Calculations on orthorhombic SnS(100)/cubic C(111) with r2SCAN+rVV10 yield a shortest film–substrate distance of 1.98 angstrom. With r2SCAN+rVV10, we obtain for a stack of two CrGeTe3 monolayers a k_n of 42.6 GPa/nm, a shear stiffness of 13.2 GPa/nm and a z_min(upper-layer nuclei) − z_max(lower-layer nuclei) of 3.51 angstrom. Calculations on In0.5625Ga0.4375As/In0.4375Al0.1875Ga0.375As on InP(001) with HSE06 with spin–orbit coupling yield a barrier height for electrons going from In0.5625Ga0.4375As to In0.4375Al0.1875Ga0.375As of 0.224 eV, a barrier height for holes going from In0.5625Ga0.4375As to In0.4375Al0.1875Ga0.375As of 0.0930 eV, a calculated band gap of In0.5625Ga0.4375As of 0.601 eV and a calculated band gap of In0.4375Al0.1875Ga0.375As of 0.918 eV. Calculations on trigonal La2O2Se(01-11)/cubic SrTiO3(100) with r2SCAN+rVV10 yield an ideal work of separation of 1.37 J/m², a shortest film–substrate distance of 1.97 angstrom and an interface dipole of -0.575 eV. Calculations on α-CaF2(110)/tetragonal CuInS2(110) with r2SCAN+rVV10 yield an ideal work of separation of 0.764 J/m², a shortest film–substrate distance of 2.15 angstrom and an interface dipole of -1.98 eV. With r2SCAN+rVV10 with HSE06 band edges, we obtain for a cubic LiBr(100)/cubic Mg2Sn(110) heterostructure, coincidence cell 2 a barrier height for holes going from LiBr to Mg2Sn of -3.91 eV and a barrier height for electrons going from Mg2Sn to LiBr of 2.18 eV. Calculations on R-3m Ba2PCl(10-14) on F-43m CdTe(100) with r2SCAN+rVV10 yield an ideal work of separation of 0.830 J/m², a shortest film–substrate distance of 2.55 angstrom and an interface dipole of -2.06 eV. With r2SCAN+rVV10, we obtain for Pa-3 FeS2(100) on Fm-3m BaTe(100) an ideal work of separation of 0.475 J/m², a shortest film–substrate distance of 3.14 angstrom and an interface dipole of 0.738 eV. With r2SCAN+rVV10, we obtain for P63/mmc Hf(10-11) on P42/mnm SnO2(101) (remark: this method failed a lab check: work of separation) an ideal work of separation of 5.80 J/m². Calculations on BeGe2Hf3Zr3 (P-62m, no. 189) with r²SCAN yield a magnetization M of 0.00 Bohr magnetons per atom. Calculations on Al3CuNi (P3m1, no. 156) with GGA-PBEsol yield a rigidity modulus of 89 GPa and an elastic modulus (E) of 217 GPa. Calculations on a film of cubic ZrMo2(100) on trigonal BaSb2O6(10-12) with r2SCAN+rVV10 with HSE06 band edges (remark: this method failed a lab check: a barrier's change between two metals on one substrate) yield an n-type barrier height of 0.359 eV and a p-type barrier height of 4.51 eV. Calculations on Fm-3m CdF2(110) on Cmcm Ta3N5(001) with r2SCAN+rVV10 yield an ideal work of separation of 1.94 J/m², a shortest film–substrate distance of 1.99 angstrom and an interface dipole of 0.793 eV. Calculations on Ir(001) on lithium niobate-type LiNbO3(11−20) with r2SCAN+rVV10 yield an interlayer distance at the interface of 1.51 angstrom. Calculations on I4/m Ti5Se4(100) on P42/mnm ZnSb2O6(101) with r2SCAN+rVV10 yield a shortest film–substrate distance of 1.71 angstrom and an interface dipole of -2.51 eV. Calculations on P63/mmc Ti2AlC(0001) on P63mc GaN(10-10) with r2SCAN+rVV10 (remark: this method failed a lab check: work of separation) yield an ideal work of separation of 4.02 J/m². Calculations on Hf5NiSb3 (P63/mcm) with r2SCAN+rVV10 yield a magnetization M of 0.00 Bohr magnetons per atom. Calculations on a monoclinic ZnV2O6(10-1)/orthorhombic Rb2ZnCl4(001) heterostructure with r2SCAN+rVV10 with HSE06 band edges yield a barrier height for holes going from ZnV2O6 to Rb2ZnCl4 of 0.402 eV and a barrier height for electrons going from Rb2ZnCl4 to ZnV2O6 of -1.98 eV. With r2SCAN+rVV10, we obtain for pyrochlore-type La2Zr2O7(110)/monoclinic LaTaO4(001) an ideal work of separation of 1.25 J/m², a shortest film–substrate distance of 1.95 angstrom and an interface dipole of -0.563 eV. Calculations on hexagonal TaB2(0001)/hexagonal GaN(10-10) with r2SCAN+rVV10 (remark: this method failed a lab check: work of separation) yield an ideal work of separation of 3.87 J/m². With r2SCAN+rVV10, we obtain for Fm-3m Li2O(111) on Pbcm CaNb2O4(010) an ideal work of separation of 1.82 J/m², a shortest film–substrate distance of 1.86 angstrom and an interface dipole of -0.715 eV. With r2SCAN+rVV10, we obtain for cubic LuS(100)/orthorhombic AlGaN2(100) [wurtzite (11-20)] a shortest film–substrate distance of 2.33 angstrom and an interface dipole of -0.416 eV. With r2SCAN+rVV10, we obtain for tetragonal CdSnP2(110)/tetragonal ZnSnAs2(110) an ideal work of separation of 1.63 J/m², a shortest film–substrate distance of 2.37 angstrom and an interface dipole of 0.0437 eV. Calculations on Cu2Mg9S10 (P-3m1, no. 164) with GGA-PBEsol yield a calculated minimum direct energy gap of 1.80 eV. Calculations on trigonal TiTe2(0001)/pyrochlore Bi2Ru2O7(111) with r2SCAN+rVV10 yield an ideal work of separation of 0.695 J/m², a shortest film–substrate distance of 2.95 angstrom and a contact potential difference Φ(TiTe2) − Φ(Bi2Ru2O7) of 1.13 eV. With r2SCAN+rVV10 with HSE06 band edges, we obtain for a film of hexagonal Sm(0001) on hexagonal GaN(10-10), coincidence cell 3 (remark: this method failed a lab check: a barrier's change between two metals on one substrate; 4f levels left out) an n-type barrier height of 0.661 eV and a p-type barrier height of 2.54 eV. With r²SCAN, we obtain for the amorphous ZrO2/Pt3Ti interface (remark: a learned potential made the glass; this method failed a lab check: effective work function on HfO₂) a gate electrode EWF of 4.66 eV. With r2SCAN+rVV10 with HSE06 band edges, we obtain for the RuO2(110)–1L ZrS3 interface (remark: this method failed a lab check: a barrier's change between two contacts, against spectra) an n-type barrier height of 0.808 eV and a p-type barrier height of 1.22 eV. With r2SCAN+rVV10 with HSE06 band edges, we obtain for P63/mmc Ti2InN(0001) on I-4 ZnGa2S4(100) (remark: this method failed a lab check: a barrier's change between two metals on one substrate) an n-type barrier height of 1.98 eV and a p-type barrier height of 1.59 eV. With r2SCAN+rVV10, we obtain for cubic Ir(110)/hexagonal MnAs(10-10) an ideal work of separation of 3.77 J/m², a shortest film–substrate distance of 2.42 angstrom and a contact potential difference Φ(Ir) − Φ(MnAs) of -0.0279 eV. Calculations on bct In(101)/monoclinic As2Se3(010) with r2SCAN+rVV10 yield a shortest film–substrate distance of 3.04 angstrom and an interface dipole of -0.430 eV. With r2SCAN+rVV10 with HSE06 band edges, we obtain for a zinc-blende BN(110)/tetragonal WO3(001) heterostructure a barrier height for holes going from BN to WO3 of 1.15 eV and a barrier height for electrons going from WO3 to BN of 5.27 eV.